DFT results

## SnSeS (P1), (001) in-plane biaxial strain of -0.5%
PBE+D3(BJ) results
volume: 24 Å³ per atom